wurtzite GaN (P63mc), Fe on Ga's site next to Zn on Ga's site, charge 0, spin 2, about C1 symmetry, nucleus: Fe with 4 N at 1.87 to 1.95 Å, part of the defect and with the most spin / PBEsol on HSE06 geometries / local spin population from Voronoi analysis 3.262 electrons
low-cristobalite SiO2(101) (single-silanol coverage: 4.9 nm⁻²), band of the bend of OH bonded to Si and Zr (mixed with the bend of OH bonded to Si; Si-O stretch of OH bonded to Si; one mode per cell) at the reacting site before the step Zr-O-H* + HfCl4 → Zr-O-HfCl3* + HCl (earlier: ZrCl4 binds at O-H and loses Cl as HCl, then H2O replaces the grafted group's Cl with OH, releasing HCl (three times)), 1.6 nm² supercell / rev-vdW-DF2 (remark: such values missed their lab check in r2SCAN+rVV10) / harmonic normal-mode frequency 963 cm^-1
amorphous Ga-Zn-O with Ga:Zn = 1:1, O atom (bonded to 1 Ga and 3 Zn; 3.34 Å from the defect) at interstitial H (charge -1; as a hydroxyl; nearest metals Ga at 2.5 Å, Zn at 2.6 Å, Zn at 2.8 Å, Zn at 2.8 Å and Ga at 3.1 Å) / HSE06 on r²SCAN geometries (remark: such values missed their lab check; a learned potential made the glass; metals trap two of the electrons; includes a lasting rearrangement of the glass; the sign means little, as η is near 1) / electric quadrupole coupling constant C_Q of the O-17 nucleus 1.74 MHz
amorphous In-Ga oxide (In:Ga = 1:1), O atom (bonded to 3 In and 1 Ga at 1.85 to 2.34 Å), defect-free, quenched sample 7 / LAK on r²SCAN geometries (remark: such values missed their lab check; a learned potential made the glass) / electric quadrupole coupling constant C_Q of the O-17 nucleus -2.47 MHz
Pca2₁ HfO2 with La on 6.25% and Ta on 6.25% of the cation sites, Hf28La2Ta2O64 SQS (one configuration), (001) film strained biaxially by -2%, collective polarization reversal, o-t-o path / r²SCAN+rVV10 / transition-state cell volume normalised by the number of cation sites 32.84 Å³ / computed electronic band gap (at the transition state) 4.27 eV
monoclinic ZrO2 (P21/c), Au on Zr's site, net spin 0 μB at charge +1 and 1 μB at charge 0 / HISS (remark: one charge is never the lowest (negative U); from an extrapolated curve; such values missed their lab check) / E_rel (q = +1, from the q = 0 geometry) 4.35 eV
InAlP2 (P-4m2) containing 1.4×10²¹ Ge atoms/cm³ in place of 12.5% of the Al atoms, ordered alloy supercell, periodic charge-neutral doping, pristine r2SCAN lattice constants, SOC not included / r2SCAN meta-GGA (remark: not checked against measurements) / computed band centre of the majority-spin Ge s impurity band in the band gap above the VBM 1.57 eV / computed bottom of the majority-spin Ge s level in the gap above the valence band edge 1.33 eV / computed top of the spin-majority Ge s states within the gap relative to the valence band maximum 1.69 eV / occupation of the majority-spin Ge s level in the band gap 95 % / share on Ge of the majority-spin Ge s level in the gap 28 %
BN (F-43m), Cr on B's site, charge +1, spin 1, about Td symmetry, nucleus: B with 4 N at 1.56 to 1.57 Å, 3.62 Å from the atom with the most spin, mean of 6 alike / r²SCAN on HSE06 geometries / nuclear quadrupole coupling constant of ¹¹B -0.12 MHz / local spin population from Voronoi analysis 0.000 electrons
wurtzite AlN (P6_3mc, No. 186), Sc–C defect pair (Sc(Al)–C(N)), charge 0, spin 1/2, about C3v symmetry, nucleus: Sc with 3 N at 2.04 to 2.05 Å and 1 C at 2.12 Å, part of the defect, 2.12 Å from the atom with the most spin / DD-PBE0 on HSE06 geometries (remark: not checked against measurements) / nuclear quadrupole coupling constant of ⁴⁵Sc -27.2 MHz
HfF4(100) with an extra HfF4 formula unit, ligand transfer F* + Hacac → acac* + HF, which hands acac to the added Hf atom (originally bonded to 6 F), surface unit cell of 1.52 nm² / rev-vdW-DF2//r²SCAN+rVV10 (remark: not checked against measurements) / adsorption energy before reaction (negative if bound) -1.68 eV / reaction energy at infinite separation of both reactants and products -0.68 eV / reaction energy to the adsorbed products, referenced to the separated reactants, excluding desorption -1.10 eV / product desorption energy 0.41 eV / E_rxn for the most stable form of the surface found, isolated reactants to isolated products -0.96 eV
the aqueous oxidation of the Si-Ge bond of SiH(GeH3)(OH)-GeH3 (a cluster model of SiGe) by peracetic acid with HF, 3 further explicit waters, etchant at 1 mol/L, its parts already together, multistep oxidation / r²SCAN-D4/SMD//B3LYP-D4 (remark: this method missed its lab check; ωB97M-V's barriers for Ge and SiGe are far above those from measured etch rates) / maximum Gibbs energy rise from the reactants or any minimum to a later transition state at 25 °C 60.6 kJ mol⁻¹ / log10(k_Eyring/s⁻¹) per bond at 25 °C with 1 mol/L pre-associated etchant 2.2
a-InGaZnO (In:Ga:Zn = 4:1:1), H atom (neighbours Zn at 1.69 Å (which has 4 O), In at 1.80 Å (5 O); nearest O at 2.62 and 2.81 Å) at interstitial H (charge -1; as H on metal; nearest metals Zn at 1.7 Å, In at 1.8 Å, Ga at 2.8 Å, In at 3.3 Å and In at 3.4 Å) / HSE06 on r²SCAN geometries (remark: such values missed their lab check, which had only other elements; a learned potential made the glass; usually not the lowest form at this charge) / quadrupolar coupling C_Q(²H) 0.067 MHz / electric-field-gradient (EFG) asymmetry η 0.40
Ni segregated to the coincidence interface between Cu(111) and Ti(0001), Γ = 1/0.66 atoms/nm², 4:3 interface supercell, twisted by 30°, Ti lattice strained -0.6% and -0.6% / DFT (PBEsol) (remark: not checked against measurements; an idealized interface, with no sites tried inside the Ti) / segregation energy at the most stable site, relative to a substitutional site in bulk Cu (negative = favorable segregation) -0.29 eV
amorphous In-Ga-O with In:Ga = 1:2, O atom (bonded to 1 In and 2 Ga; 2.63 Å from the defect) at interstitial H (charge -1; as H on metal; nearest metals Ga at 1.5 Å, In at 2.7 Å, Ga at 2.8 Å, Ga at 3.5 Å and Ga at 3.6 Å) / r2SCAN meta-GGA (remark: not checked against measurements; a learned potential made the glass; usually not the lowest form at this charge; includes a lasting rearrangement of the glass; without the cell's charged background, about 0.2 eV higher per unit of positive charge; with the core hole its sign may differ) / O 1s binding energy shift without final-state effects, relative to the O average in the defect-free film -0.24 eV / initial-state O 1s core-level binding energy shift relative to the same atom in the defect-free structure 0.16 eV
LiNbO3 (R3c), LiNbO3-type structure, in biaxial tension in (11-20), equal strains in the plane, free along its normal / DFT (PBEsol) (remark: past the first instability in r2SCAN) / mean in-plane Cauchy stress at a biaxial strain of 8% 11.7 GPa / mean in-plane Cauchy stress at a biaxial strain of 10% 12.4 GPa / mean in-plane Cauchy stress at a biaxial strain of 12% 13.0 GPa / mean in-plane Cauchy stress at a biaxial strain of 14% 13.2 GPa / mean in-plane Cauchy stress at a biaxial strain of 15% 13.0 GPa / mean in-plane Cauchy stress at a biaxial strain of 16% 11.7 GPa
reaction Ir(EtCp)(chd)* → Ir(chd)* + (EtCp)* on Ir(211) precovered with 7.7 NH per nm², 1.82 nm² cell, chd: 1,3-cyclohexadiene / r²SCAN+rVV10//rev-vdW-DF2 (remark: the same calculation in rev-vdW-DF2 missed its lab check on clean surfaces' barriers; it binds differently on the clean surface) / transition-state destabilization relative to the clean surface, both energies referenced to the gas (positive = less stable) 3.31 eV